First-principles data

Crystal, Case, Method, Remark, Result
non-defective Si–O linkage near the a-SiO2/a-InGaZnO4 heterointerface (model 2), "2.1 Å into the amorphous SiO2 from interface 1, total charge 0, reaction: Si-O + H2O → Si-OH + H-O", r²SCAN, one path at one site in one model; may include a change elsewhere in the stack; not checked against measurements, forward barrier height 1.68 eV; reverse activation energy 1.13 eV; energy of reaction (final minus initial state) 0.55 eV
silicon dangling bond with two O back-bonds and one Si back-bond near the SiO2/Si(001) interface (model no. 2), "0.9 Å into the amorphous SiO2 from interface 1, total charge 0, reaction: Si-H + HCl → Si-Cl + H2", RPBE, one path at one site in one model; not checked against measurements, forward barrier height 1.44 eV; reverse activation energy 1.26 eV; energy of reaction (final minus initial state) 0.19 eV
Ga dangling-bond centre with two As and one O neighbours near the interface of Al2O3 and cation-terminated In0.5Ga0.5As(001), "0.5 Å into the In0.5Ga0.5As from interface 2, the lower cation-terminated (001) face of In0.5Ga0.5As against Al2O3, total charge 0, reaction: Ga• + HCl → Ga-Cl + H", r²SCAN, "one path at one site in one model; the dangling bond's spin starts on another atom; the released atom ends up bonded, not free; not checked against measurements", forward barrier height 0.06 eV
near-interface N dangling bond back-bonded to two Si for Si3N4 on Si(001), "0.5 Å into the amorphous Si3N4 from interface 2, total charge 0, reaction: N• + H2 → N-H + H", r²SCAN+rVV10, "one path at one site in one model; the released atom ends up bonded, not free; a carrier stays in the bands, so the reacting atoms have another charge; not checked against measurements", forward barrier height 0.25 eV; reverse activation energy 1.64 eV; energy of reaction (final minus initial state) -1.39 eV
a regular Ge-Ge bond near the interface of GeO2 on Ge(001), "1.1 Å into the Ge from interface 1, total charge +1, reaction: Ge-H-Ge → Ge-Ge + H on a nearby anion", r²SCAN, "one path at one site in one model; more than one step, with one saddle converged; not checked against measurements", forward barrier height 1.06 eV
an O vacancy near the interface of Si4O5N2 on Si(001), "0.3 Å into the amorphous Si4O5N2 from interface 1, total charge 0, reaction: Si-Si + H2O → Si-OH + H-Si", r²SCAN+rVV10, "one path at one site in one model; an end point may not be fully relaxed; more than one step, with one saddle converged; the path dips below its start; not checked against measurements", forward barrier height 0.44 eV
Si dangling bond back-bonded to three Si atoms near the Si2N2O/Si(001) interface, "1.0 Å into the Si from interface 2, total charge 0, reaction: Si-H + H2O → Si-OH + H2", HISS, one path at one site in one model; not checked against measurements, forward barrier height 1.46 eV; reverse activation energy 1.39 eV; energy of reaction (final minus initial state) 0.07 eV
Ge2O≡Si• center near the interface of HfO2/SiO2 with Si0.75Ge0.25(001) coherently strained to Si, "0.4 Å into the Si0.75Ge0.25 from interface 4, the lower (001) face of Si0.75Ge0.25 against SiO2, total charge +1, reaction: Si-H + H on an anion → bare Si + H2", HSE, one path at one site in one model; the reactants have a lower arrangement; this method missed its lab check, forward barrier height 0.88 eV; energy of reaction (final minus initial state) 0.30 eV
an O vacancy near the interface of amorphous Al2O3 on amorphous InGaZnO4, "2.0 Å into the amorphous Al2O3 from interface 2, total charge +2, reaction: H in the O vacancy + H on a nearby anion → the vacancy + H2", HSE, one path at one site in one model; may include a change elsewhere in the stack; the reactants have a lower arrangement; not checked against measurements, forward barrier height 0.30 eV; energy of reaction (final minus initial state) -0.45 eV
dangling bond of C3≡Si• type near the SiO2 interface with both polar faces of 4H-SiC (model 2), "0.7 Å into the 4H-SiC from interface 1, the Si face, (0001), of 4H-SiC against SiO2, total charge 0, reaction: Si• + H2 → Si-H + H", r²SCAN, one path at one site in one model; the same calculation in HSE06 missed its lab check, forward barrier height 0.58 eV
"threefold-coordinated Ga atom with one dangling bond and three N neighbours, near the interface between HfO2 and GaN(0001)", "0.7 Å into the GaN from interface 1, the Ga face, (0001), of GaN against HfO2, total charge +1, reaction: Ga-H + H on an anion → bare Ga + H2", r²SCAN, one path at one site in one model; not checked against measurements, forward barrier height 0.70 eV; reverse activation energy 0.31 eV; energy of reaction (final minus initial state) 0.38 eV
a regular O atom near the interface of amorphous HfO2 on amorphous InGaZnO4, "5.7 Å into the amorphous HfO2 from interface 1, total charge +1, reaction: O-H → H on another O, sought towards the channel's middle", HSE, one path at one site in one model; an end point may not be fully relaxed; not checked against measurements, forward barrier height 0.61 eV